Simulation summary

CCSD(T)//ωB97X-D3(BJ) predicts that the gas-phase dissociative ionization e⁻ + C6H5Cl → Ph + Cl⁺ + 2 e⁻ (parent molecule: chlorobenzene) has a thermochemical threshold energy at 0 K of 17.02 eV.